* monazite-type CeAsO₄: r2SCAN+U incompressibility 107 GPa
* RbPbBiBr₆ (space group P3̄1c): r2SCAN+rVV10 density of states effective mass for electrons 0.73 m_0, effective density of states in the conduction band at room temperature 1.6e+19 cm⁻³, CB1–CB2 separation 0.07 eV, hole effective mass mh* 9.7 m_0, hole DOS mass mdh 13 m_0, Nv at room temperature 1.2e+21 cm⁻³